Calculated properties

With DFT-HSE06, we obtain for palladium at the aluminum position in sapphire (aluminium oxide) (charge 0, spin 1/2, about C1 symmetry, nucleus: O with 3 Al at 1.87 to 2.02 Å and 1 Pd at 2.01 Å, 2.01 Å from the atom with the most spin, mean of 3 alike) a ¹⁷O A-tensor eigenvalue of smallest magnitude of -12.4 MHz, a ¹⁷O A-tensor eigenvalue of intermediate magnitude of -12.5 MHz, a largest-magnitude principal value of the ¹⁷O hyperfine tensor of -26.4 MHz and a core contribution to the ¹⁷O Fermi contact term of 2.95 MHz.
Calculations on a vacancy–barium defect pair (V_O–Ba_Hf) in m-hafnium dioxide (charge -3, spin 1/2, on the O site with 3 Hf at a mean 2.08 Å, about C1 symmetry, nucleus: O with 3 Hf at 2.06 to 2.11 Å, 3.69 Å from the atom with the most spin) with DFT-HSE06 yield a ¹⁷O A-tensor eigenvalue of smallest magnitude of -20.0 MHz, a ¹⁷O A-tensor eigenvalue of intermediate magnitude of -20.5 MHz, a largest-magnitude principal value of the ¹⁷O hyperfine tensor of -32.9 MHz and a core contribution to the ¹⁷O Fermi contact term of 2.85 MHz.
Calculations on a tungsten–gallium defect pair (W_Hf–Ga_Hf) in HZO (HfZrO4) (space group Pc) (polar orthorhombic phase, Hf and Zr in alternate (001) planes, charge -2, spin 3/2, about C1 symmetry, nucleus: O with 1 Zr at 2.11 Å, 1 Hf at 2.12 Å and 1 W at 2.12 Å, 2.12 Å from the atom with the most spin) with DFT-HSE06 yield a ¹⁷O A-tensor eigenvalue of smallest magnitude of 1.21 MHz, a ¹⁷O A-tensor eigenvalue of intermediate magnitude of -1.53 MHz, a largest-magnitude principal value of the ¹⁷O hyperfine tensor of 4.55 MHz and a core contribution to the ¹⁷O Fermi contact term of 1.12 MHz.
With DFT-HSE06, we obtain for interstitial iridium in alpha-quartz silicon dioxide (space group P3_221) (charge 0, spin 1/2, about C1 symmetry, nucleus: O with 2 Si at 1.61 to 1.62 Å, 3.37 Å from the atom with the most spin) a ¹⁷O A-tensor eigenvalue of smallest magnitude of -1.56 MHz, a ¹⁷O A-tensor eigenvalue of intermediate magnitude of -1.59 MHz, a largest-magnitude principal value of the ¹⁷O hyperfine tensor of -5.32 MHz and a core contribution to the ¹⁷O Fermi contact term of 0.76 MHz.
With DFT-HSE06, we obtain for a carbon–aluminum defect pair (C_O–Al_Zr) in baddeleyite (zirconium oxide) (charge +2, spin 1/2, on the O site with 3 Zr at a mean 2.09 Å, about C1 symmetry, nucleus: O with 1 C at 1.38 Å and 2 Zr at 2.13 to 2.19 Å, 1.38 Å from the atom with the most spin) a ¹⁷O A-tensor eigenvalue of smallest magnitude of 4.09 MHz, a ¹⁷O A-tensor eigenvalue of intermediate magnitude of 5.82 MHz, a largest-magnitude principal value of the ¹⁷O hyperfine tensor of -27.5 MHz and a core contribution to the ¹⁷O Fermi contact term of 6.91 MHz.